Computed values

formula & space group & system & method & remark & energy of substitution [eV] \\
\hline
RbLiBr2 & P4/nmm & Se substituting for Br (6-fold site), 1 in 16 & DFT-PBEsol & doubtful: the cell's symmetry or starting geometry may have kept it from a lower structure & 3.1 \\
La$_2$MnCo$_3$As$_4$ & P$\bar{4}$m2, no. 115 & P$_{\mathrm{As}}$ defect (site 2 of 3), 1 of 16 replaced & DFT-r2SCAN & not the ground state; doubtful: the cells may differ in a second way, such as a distortion that only some of them made, so their differences needn't come from the stated change & -0.7 \\
Y$_3$Ni$_2$AuIn$_3$ & P31m, no. 157 & La$_{\mathrm{Y}}$ defect, 1 of 9 replaced & r²SCAN+SOC & - & 0.2 \\
PbAt$_2$ & C2/m, no. 12 & Br$_{\mathrm{At}}$ defect, 1 of 24 replaced & DFT (LDA) & - & -0.7 \\
pilsenite (Bi$_4$Te$_3$) & - & Ag$_{\mathrm{Bi}}$ defect (6-fold site), 1 of 16 replaced & DFT-PBEsol & - & 0.8 \\
Ta$_3$CN$_2$ & P$\bar{6}$m2, no. 187 & S$_{\mathrm{N}}$ defect (site 1 of 2), 1 of 16 replaced & DFT-PBEsol & - & 1.6 \\
Ga$_6$P$_5$Sb & P3m1, no. 156 & Si$_{\mathrm{Ga}}$ defect (site 3 of 6), 1 of 18 replaced & DFT-r2SCAN & - & 1.6 \\
Zr$_5$Pb$_3$P & P6$_3$/mcm, no. 193 & S$_{\mathrm{P}}$ defect, 1 of 4 replaced & DFT-HSE06 & - & -0.4 \\
BaSb2Al2O7 & R32 & Ga substituting for Al, 1 in 8 & DFT-r2SCAN & - & 3.3 \\
Ta$_4$V$_3$Rh & P4/mmm, no. 123 & Ti$_{\mathrm{V}}$ defect (site 3 of 3), 1 of 12 replaced & mBEEF & doubtful: it includes the strain energy of another functional's geometry & 0.5 \\
infinite-layer CaCuO$_2$ & - & Sc$_{\mathrm{Ca}}$ defect, 1 of 8 replaced & SOGGA & - & -1.5 \\
ε-TiO & - & Rh$_{\mathrm{Ti}}$ defect (3-fold site), 1 of 18 replaced & r²SCAN+SOC & - & 3.9 \\
Sr$_2$PdZnAl$_6$ & R$\bar{3}$, no. 148 & In$_{\mathrm{Al}}$ defect, 1 of 24 replaced & OFR2 & doubtful: it includes the strain energy of another functional's geometry & 0.2 \\
D03 Fe$_3$Ga & - & Os$_{\mathrm{Fe}}$ defect (next to 8 Fe), 1 of 24 replaced & BLYP & doubtful: it includes the strain energy of another functional's geometry & 0.9 \\
ZnIn$_2$Se$_4$ & I4$_1$/amd, no. 141 & Ga$_{\mathrm{Zn}}$ defect, 1 of 4 replaced & PET-OMat-S (machine-learned potential) & - & 0.4 \\
Y5CuTe4 & I4/m & Ag substituting for Cu, 1 in 4 & DFT-PBEsol & - & -0.2 \\
Nb$_2$Se$_3$Te & P$\bar{6}$m2, no. 187 & Cl$_{\mathrm{Te}}$ defect, 1 of 6 replaced & HSE06+D3(BJ) & doubtful: it includes the strain energy of another functional's geometry & -1.5 \\
Cu$_3$AsS$_4$ & P$\bar{4}$3m, no. 215 & W$_{\mathrm{As}}$ defect, 1 of 4 replaced & optPBE-vdW & - & -1.3 \\
trirutile-type MgBi$_2$O$_6$ & - & Mo$_{\mathrm{Mg}}$ defect, 1 of 4 replaced & DFT (LDA) & doubtful: it includes the strain energy of another functional's geometry & -0.5 \\
YSc$_3$In$_2$N$_6$ & P$\bar{3}$m1, no. 164 & Pb$_{\mathrm{In}}$ defect, 1 of 8 replaced & PET-MAD-S 1.6+D3(BJ) (machine-learned potential) & - & 2.2 \\
Ag$_2$TlAlS$_4$ & I$\bar{4}$, no. 82 & Si$_{\mathrm{Al}}$ defect, 1 of 4 replaced & DFT (LDA) & doubtful: it includes the strain energy of another functional's geometry & 1.6 \\
In$_3$Ga$_3$As$_2$Sb$_4$ & P3m1, no. 156 & Pb$_{\mathrm{In}}$ defect (site 1 of 3), 1 of 9 replaced & DFT-r2SCAN & doubtful & 1.0 \\
LaBiTe & P4/nmm, no. 129 & Se$_{\mathrm{Te}}$ defect, 1 of 8 replaced & PET-OMAD-S (machine-learned potential) & - & -0.7 \\
metacinnabar (HgS) & - & Co$_{\mathrm{Hg}}$ defect, 1 of 16 replaced & BEEF-vdW & - & -0.2 \\